We ran r2SCAN on Zr2GeN4 (space group #227) and found that its formation energy is -1.1 eV per atom. When MoLaN3 (space group #40) is calculated with r2SCAN, the formation energy is -1.0 eV per atom. When InMn8Mo3 (space group #115) is calculated with r2SCAN, the formation energy is 0.1 eV per atom. We ran r2SCAN on Rh4CoCa2B4 (space group #69) and found that its formation energy is -0.6 eV per atom.